hexagonal molybdenum monophosphide, +1.6% uniaxial strain along [1-100]
functional: rVV10
density of electronic states g(E) within roughly 0.2 eV on either side of the Fermi level: 0.450 states/eV per atom
mean magnitude of the group velocity on the Fermi surface: 5.538 10⁵ m/s
strain-induced change in total energy: 3.043 meV per atom
uniaxial stress σ (positive in tension): 4.081 GPa

Ti5Ir in P4/mmm
functional: DFT (PBEsol)
density of electronic states g(E) within roughly 0.2 eV on either side of the Fermi level: 1.253 states/eV per atom
G_VRH: 62.77 GPa
Hill-averaged Young's modulus: 164.2 GPa
elastic stiffness constant C11: 237.1 GPa
elastic stiffness constant C12: 98.76 GPa
elastic stiffness constant C13: 116.1 GPa